Computed values

Compound; Space group; System; Theory; Remark; ΔE_sub [eV]
TiAg4; C2/m, No. 12; Sc substituting for Ti, substitution level 1/6; r2SCAN meta-GGA; -; -1.41
Ga8Se5S3; P3m1; Zn substituting for Ga (site 2 of 8), 1 in 24; r2SCAN+D3(BJ); -; 0.69
Cu2ZnSnS4; I-4, No. 82; Rh substituting for Zn, substitution level 1/4; BEEF-vdW; doubtful; 2.08
Ti3Si; Pm-3n, No. 223; Nb substituting for Ti, substitution level 1/24; r2SCAN meta-GGA; -; -0.01
ordered Sn0.5Ge0.5Se0.75Te0.25; Pm, No. 6; I substituting for Se (site 4 of 6), substitution level 1/12; rVV10; -; 0.31
wurtz-stannite MgCu2SiSe4; -; Au substituting for Cu, substitution level 1/8; r2SCAN meta-GGA; -; 0.71
anti-CdI2-type Ta2C; -; Sc substituting for Ta, substitution level 1/18; HSE06 hybrid DFT; -; 0.70
Co2AgS4; I4_1/amd, No. 141; Pb substituting for Ag, substitution level 1/4; HSE06 hybrid DFT; -; -0.93
ScHfPd4Ga2; P-6m2, No. 187; Zr substituting for Hf, substitution level 1/4; HSE06 hybrid DFT; -; -0.05
WH; P-3m1, No. 164; Ta substituting for W, substitution level 1/18; PET-OMat-S (machine-learned potential); -; -0.43
Sc5Si3; P6_3/mcm, No. 193; Ba substituting for Sc (8-fold site), substitution level 1/20; PET-OMAD-S (machine-learned potential); -; 3.35
ordered inverse spinel Zn2TiO4; -; Ga substituting for Ti, substitution level 1/4; r2SCAN meta-GGA; -; 5.61
In2GaAs2Sb; P-3m1; Al substituting for Ga, 1 in 4; HSE06 hybrid DFT; -; -0.42
Ba3VO5; I4/mcm, No. 140; K substituting for Ba (10-fold site), substitution level 1/12; GGA-PBEsol; -; 0.84
LaYGaAl; F-43m; Ge substituting for Al, 1 in 16; DFT-LDA; doubtful: it includes the strain energy of another functional's geometry; -0.73
HfTe; P4/nmm, No. 129; Mo substituting for Hf, substitution level 1/16; HSE06+D3(BJ); doubtful: it relaxed to a cell whose proportions differ from the given one's by over 8%; 2.82
Au2In3Sb; P-4m2; Ga substituting for Au, 1 in 8; SevenNet-l3i5 (machine-learned potential); -; 0.75
NaCdSb; P4/nmm, No. 129; Al substituting for Cd, substitution level 1/8; optB86b-vdW; doubtful: it includes the strain energy of another functional's geometry; 0.32
MoSi2-type Ti2Pd; I4/mmm, No. 139; Zr substituting for Ti, substitution level 1/18; r2SCAN meta-GGA; -; 0.20
Fe5Ge3; C2/c, No. 15; Co substituting for Fe (site 1 of 3), substitution level 1/20; PET-OMat-S (machine-learned potential); -; -0.12
ZrRhAl2; P4/mmm, No. 123; In substituting for Al, substitution level 1/16; r2SCAN+SOC; -; 1.01
Sc6Al2O; Fm-3m; S substituting for O, 1 in 4; HSE06 hybrid DFT; -; 2.94
Ni2AuSe3; P-3m1, No. 164; In substituting for Au, substitution level 1/6; MACE-MPA-0 (machine-learned potential); -; -0.96
Ta3AsP2; P-6m2; S substituting for P, 1 in 8; AM05; doubtful: it includes the strain energy of another functional's geometry; -0.14
ordered HfS0.25Se0.75Te; Pm, No. 6; Ta substituting for Hf (site 3 of 4), substitution level 1/8; optB88-vdW; doubtful: it includes the strain energy of another functional's geometry; 2.10
NiSi2; Fm-3m; Ta substituting for Ni, 1 in 8; PET-OMat-S (machine-learned potential); -; 2.51
wolframite NiWO4; -; Fe substituting for W, substitution level 1/4; GGA-PBEsol; not the ground state; 4.85
wolframite InNbO4; -; Cd substituting for In, substitution level 1/4; PET-OMat-S+D3(BJ) (machine-learned potential); -; 2.68
HfGe3O8; C2/m, No. 12; Ga substituting for Ge (site 2 of 2), substitution level 1/9; GGA-PBEsol; -; 1.11
Sr3NBi; P63/mmc; S substituting for N, 1 in 6; HSE06 hybrid DFT; doubtful: it includes the strain energy of another functional's geometry; -1.39
Hf2PdSb3; P-4m2, No. 115; Au substituting for Pd, substitution level 1/4; r2SCAN+SOC; doubtful: it includes the strain energy of another functional's geometry; 0.32
In3NAsSb; Imm2, No. 44; Cd substituting for In (site 1 of 3), substitution level 1/15; PET-OMat-S (machine-learned potential); -; -0.04